Calculations on an O atom (bonded to 2 In and 1 Zn; 3.02 Å from the defect) at an O vacancy holding one H (charge +1; as H on metal; the missing O was bonded to 1 In and 2 Ga; nearest metals Ga at 1.9 Å, In at 2.1 Å, Ga at 2.4 Å, Zn at 2.8 Å and In at 3.6 Å) in amorphous In-Ga-Zn oxide (In:Ga:Zn = 1:2:1) with r2SCAN (remark: not checked against measurements; a learned potential made the glass; without the cell's charged background, about 0.2 eV higher per unit of positive charge; with the core hole its sign may differ) yield an initial-state oxygen 1s core-electron binding energy minus its mean value in the film without defects of -0.33 eV and an initial-state ΔBE(O 1s) vs. the same atom without the defect of 0.10 eV.
With PBE0-D3(BJ)/SMD//B3LYP-D4 with no outer waters, we obtain for the aqueous conversion of [Hf(C6H10NO4)(OH)(H2O)2] (distorted capped trigonal prismatic, singlet, ligand bound by 2 alcohol O, 1 amine N and 1 carboxyl O) to [Hf(C6H11NO4)(OH)2] (octahedral, singlet, ligand bound by 1 alcohol O, 1 alcohol OH, 1 amine N and 1 carboxyl O, protonated at coordinated alcohol O) (balanced by liquid water; ligand, in any protonation state: bicinate) (remark: not checked against measurements) a Gibbs energy change under standard-state conditions at 25 °C of -10.8 kJ mol⁻¹.
With G0W0@ωB97X-D3(BJ)//ωB97X-D3(BJ), we obtain for gaseous Ir(MeCp)(CO) (name: carbonyl(methylcyclopentadienyl)iridium) (remark: not checked against measurements; a ground state's spin is unsure) an ionisation energy of occupied level 13, counted from the highest, degenerate levels grouped of 13.3 eV, an ionisation energy of occupied level 14, counted from the highest, degenerate levels grouped of 13.6 eV, an ionisation energy of occupied level 15, counted from the highest, degenerate levels grouped of 14.1 eV, an ionisation energy of occupied level 16, counted from the highest, degenerate levels grouped of 14.3 eV, an ionisation energy of occupied level 17, counted from the highest, degenerate levels grouped of 14.9 eV and an ionisation energy of occupied level 18, counted from the highest, degenerate levels grouped of 14.9 eV.
Calculations on polar orthorhombic (Pca21) Hf0.5Zr0.5O2 with Sc on 6.25% of the cation sites and H on 3.12% of the anion sites (stress-free, one quasi-random Hf15Zr15Sc2O62H2 cell, uniform polarization reversal with the polar and spacer layers swapping roles) with r²SCAN+rVV10 yield an average relative displacement of anions and cations on polarization reversal of 0.566 Å and an average effective charge carried by an anion during switching of -1.92 e.
With CCSD(T) with measured sublimation enthalpies, we obtain for the reaction Ni(acac)2(g) + 23/2 O2(g) → Ni(s) + 10 CO2(g) + 7 H2O(g) (acac: acetylacetonate) a ΔH_298K for the reaction of -50.32 eV.
With RPBE at r²SCAN's lattice, we obtain for Si on Ga's site next to interstitial F in wurtzite GaN (space group P63mc) (charge 0, Cs symmetry, local vibrational mode: the 2nd highest of 10 found about its light atoms) (remark: further local modes may be missing) a harmonic frequency ω of 780 cm^-1.
Calculations on HCOOH* dissociation to CHOH* + O* on CO/Ir(211) with 9.1 CO species/nm² (1.09 nm² cell) with RPBE//rev-vdW-DF2 (remark: not checked against measurements) yield a reaction energy at infinite separation of the adsorbed species of 1.51 eV.
With r2SCAN, we obtain for a Zn atom (bonded to 4 O; to 5 O without the defect; 2.91 Å from the defect) at an O vacancy holding two H (charge 0; as two H on metals; the missing O was bonded to 2 In and 1 Ga; nearest metals In at 1.8 Å, In at 2.1 Å, Ga at 2.9 Å, In at 3.2 Å and In at 3.5 Å) in amorphous In-Ga-Zn-O (In:Ga:Zn = 10:1:1) (remark: such values missed their lab check; a learned potential made the glass) a ⁶⁷Zn quadrupolar coupling constant C_Q of 37.1 MHz and an electric field gradient asymmetry parameter of 0.33.